Simulation summary

According to r²SCAN molecular dynamics, the recoil ejection of Br from the surface of H-passivated Si(100)-2×1 (one H on every dimer atom) after H-to-Br exchange at an areal density of 0.8 nm⁻² (one trajectory with 4.922 eV imparted along the outward normal to the topmost atom, Br, held to the surface by 1 Br-Si bond, 1.18 nm² surface cell at 0 K) has a F_restoring on Br at t = 16.19 fs of 2.15 eV/Å, a F_restoring on Br at t = 33.79 fs of 2.12 eV/Å, a F_restoring on Br at t = 53.59 fs of 1.86 eV/Å, a F_restoring on Br at t = 77.79 fs of 1.40 eV/Å and a F_restoring on Br at t = 110.79 fs of 0.51 eV/Å.
At the r²SCAN molecular dynamics level, the recoil ejection of Br from the surface of initially bare monoclinic HfO2(-111), then modified (O replaced by 2 Br: 0.8 per nm²) (5.881 eV primary knock-on atom Br, 0.20 Å deeper than the outermost atom, 2 Br–Hf bonds to the slab, directed along the normal toward vacuum, 1.31 nm² cell, 0 K, one simulation) (remark: the fragment may still share charge with the slab where its flight was stopped) shows a F_restoring on Br at t = 129.37 fs of 0.48 eV/Å.